First-principles data

compound, space group, theory, result
MgO/NiO/Ag(100) at −0.3% strain, -, VASP (PBE+U), surface work function 2.83 eV; ordering energy ΔE 49.6 meV; work of separation 0.448 J/m²
TlTaF6, R-3, DFT-HSE06, calculated band gap 6.27 eV